First-principles data

[LDA] 4L-MoS2 (AbA/CaC/AcA/CaC), sites lettered from the bottom, anions in capitals (remark: not checked against measurements; the LDA lacks long-range dispersion): interlayer binding energy (per interface) = 12.81 meV/Å²
[r2SCAN] Al3Ti [#139], freestanding 0.65-nm-diameter nanowire oriented along the [100] direction, D022 structure, 8 atoms per repeat, as Al6Ti2 (remark: magnetic here, unlike the bulk, perhaps spuriously): mean change in bond length on relaxing from the ideal cut = -3.1 %, largest distance between nuclei across the wire = 5.4 Å
[transition-state theory on r2SCAN+rVV10] bare copper(111), reaction C2H3O2* → CH3* + CO2 at a full inhibitor layer of acetic acid (bound by AcOH → C2H3O2* + ½ H2; 6.7 per nm²), 1.48 nm² cell (remark: this method missed its lab check on layers' densities and losses; a surface atom is also pulled from its site; faster ways of decomposing weren't searched; with estimated vibrations): log10 of the net rate per site in s⁻¹, ignoring competing reactions (150 °C) = -18.3, log10 of the net rate per site in s⁻¹, ignoring competing reactions (250 °C) = -12.3, log10 of the net rate per site in s⁻¹, ignoring competing reactions (350 °C) = -8.2, log10 of the net rate per site in s⁻¹, ignoring competing reactions (450 °C) = -5.2
[ωB97M-V//ωB97X-D3(BJ)] gas-phase dissociative electron attachment e⁻ + GeH3(iPr) → GeH2(iPr)⁻ + H (remark: not checked against measurements): thermochemical threshold energy at 0 K = 2.04 eV